[HSE06 on r²SCAN geometries] In-Zn-O in the amorphous phase (In:Zn at. ratio 1:3), Zn atom (bonded to 4 O; 2.66 Å from the defect) at interstitial H (charge +1; as a hydroxyl; nearest metals Zn at 2.3 Å, Zn at 2.4 Å, Zn at 2.5 Å, Zn at 2.6 Å and Zn at 2.7 Å) (remark: such values missed their lab check; a learned potential made the glass): zinc-67 quadrupolar coupling C_Q = 20.8 MHz
[LAK on r²SCAN geometries] amorphous InGaZnO4, Zn atom (bonded to 4 O at 1.85 to 2.17 Å), undefected host, quenched structure no. 7 (remark: such values missed their lab check; a learned potential made the glass; the sign means little, as η is near 1): zinc-67 quadrupolar coupling C_Q = -35.8 MHz
[LAK on r²SCAN geometries] In-Ga-Zn oxide (amorphous, 1:3:6 metal atomic ratio), Zn atom (bonded to 4 O; 3.94 Å from the defect) at interstitial H (charge +1; as a hydroxyl; nearest metals Ga at 2.4 Å, In at 2.6 Å, In at 2.6 Å, Zn at 2.7 Å and Zn at 2.9 Å) (remark: such values missed their lab check; a learned potential made the glass): zinc-67 quadrupolar coupling C_Q = 16.0 MHz
[LAK on r²SCAN geometries] amorphous Ga-Zn oxide (Ga:Zn = 1:2), Zn atom (bonded to 5 O; 2.71 Å from the defect) at interstitial H (charge -1; as a hydroxyl; nearest metals Zn at 2.4 Å, Ga at 2.4 Å, Zn at 2.4 Å, Zn at 2.7 Å and Zn at 2.7 Å) (remark: such values missed their lab check; a learned potential made the glass; metals trap two of the electrons, and in HSE06 such forms are almost never as stable as charge +1): zinc-67 quadrupolar coupling C_Q = 24.5 MHz
[r²SCAN with semicore states] In-Zn-O in the amorphous phase (In:Zn at. ratio 1:1), Zn atom (bonded to 4 O at 1.92 to 2.02 Å), undefected host, quenched structure no. 3 (remark: such values missed their lab check; a learned potential made the glass): zinc-67 quadrupolar coupling C_Q = 23.0 MHz
[HSE06 on r²SCAN geometries] In-Ga-Zn oxide (amorphous, 3:1:2 metal atomic ratio), Zn atom (bonded to 4 O; 3.86 Å from the defect) at an O vacancy (charge +2; the missing O was bonded to 1 In, 1 Ga and 2 Zn; nearest metals Ga at 1.9 Å, In at 2.4 Å, Zn at 2.4 Å, Zn at 2.9 Å and Zn at 3.0 Å) (remark: such values missed their lab check; a learned potential made the glass; includes a lasting rearrangement of the glass; the sign means little, as η is near 1): zinc-67 quadrupolar coupling C_Q = -22.2 MHz
[LAK on r²SCAN geometries] amorphous In-Ga-Zn oxide (In:Ga:Zn = 2:1:1), Zn atom (bonded to 5 O; 3.18 Å from the defect) at interstitial H (charge -1; as a hydroxyl; nearest metals In at 2.6 Å, In at 2.7 Å, Zn at 2.8 Å, Ga at 2.8 Å and Zn at 3.2 Å) (remark: such values missed their lab check; a learned potential made the glass; it may ionize in a larger cell; metals trap two of the electrons, and in HSE06 such forms are almost never as stable as charge +1): zinc-67 quadrupolar coupling C_Q = -20.1 MHz
[HSE06 on r²SCAN geometries] In-Ga-Zn oxide (amorphous, 1:1:2 metal atomic ratio), Zn atom (bonded to 4 O and 1 H; to 4 O without the defect; 1.59 Å from the defect) at an O vacancy holding one H (charge +1; as H on metal; the missing O was bonded to 1 In, 1 Ga and 2 Zn; nearest metals Zn at 1.6 Å, In at 2.0 Å, Ga at 2.5 Å, Zn at 3.1 Å and Zn at 3.3 Å) (remark: such values missed their lab check; a learned potential made the glass; includes a lasting rearrangement of the glass; the sign means little, as η is near 1): zinc-67 quadrupolar coupling C_Q = 16.8 MHz
[HSE06 on r²SCAN geometries] amorphous Ga-Zn oxide (Ga:Zn = 1:1), Zn atom (bonded to 5 O; 2.98 Å from the defect) at an O vacancy holding two H (charge 0; as two H on metals; the missing O was bonded to 2 Ga and 2 Zn; nearest metals Ga at 1.9 Å, Zn at 2.3 Å, Zn at 2.7 Å, Zn at 3.0 Å and Ga at 3.0 Å) (remark: such values missed their lab check; a learned potential made the glass): zinc-67 quadrupolar coupling C_Q = -16.2 MHz
[HSE06 on r²SCAN geometries] In-Zn-O in the amorphous phase (In:Zn at. ratio 1:5), Zn atom (with a share of the trapped electrons; neighbours O at 1.98, 1.99 and 2.00 Å; nearest metal In at 2.60 Å; 2.25 Å from the defect) at interstitial H (charge -1; as a hydroxyl; nearest metals Zn at 2.3 Å, Zn at 2.3 Å, Zn at 2.6 Å, Zn at 2.7 Å and Zn at 2.9 Å) (remark: such values missed their lab check; a learned potential made the glass; it may ionize in a larger cell; metals trap two of the electrons, and in HSE06 such forms are almost never as stable as charge +1): zinc-67 quadrupolar coupling C_Q = -7.8 MHz, quadrupolar asymmetry parameter ηQ = 0.59
[LAK on r²SCAN geometries] In-Ga-Zn oxide (amorphous, 4:1:1 metal atomic ratio), Zn atom (bonded to 5 O; to 4 O without the defect; 3.11 Å from the defect) at interstitial H (charge -1; as H on metal; nearest metals In at 1.8 Å, In at 1.9 Å, Zn at 3.1 Å, In at 3.3 Å and Ga at 3.3 Å) (remark: such values missed their lab check; a learned potential made the glass; usually not the lowest form at this charge): zinc-67 quadrupolar coupling C_Q = 34.5 MHz
[r2SCAN] In-Ga-Zn oxide (amorphous, 1:1:4 metal atomic ratio), Zn atom (bonded to 4 O; 3.98 Å from the defect) at an O vacancy (charge 0; the missing O was bonded to 2 Ga and 1 Zn; nearest metals Ga at 1.4 Å, Ga at 1.6 Å, Zn at 1.7 Å, Ga at 3.1 Å and Ga at 3.5 Å) (remark: such values missed their lab check; a learned potential made the glass): zinc-67 quadrupolar coupling C_Q = 14.8 MHz, quadrupolar asymmetry parameter ηQ = 0.28